{"formula": "RbSnS3", "sg": "#2", "xc": "ensemble Monte Carlo (on r2SCAN's valleys corrected by HSE06)", "longitudinal electron mobility (∥ E, Monte Carlo) [cm2/V·s]": 39, "mean electron energy ⟨E⟩ (F = 100 kV/cm) [eV]": 0.053, "average electron velocity over the first 50 nm at 100 kV/cm [10⁷ cm/s]": 0.34, "electron drift velocity at 100 kV/cm [10⁷ cm/s]": 0.35}